Computed values

rock-salt lutetium(III) nitride | DFT-HSE06 | calculated band gap 0.89 eV; vs lab value: band gap 1.55 eV (rock-salt)
PaMn2 in I4/mmm | DFT-r2SCAN | ΔH_f 0.06 eV per atom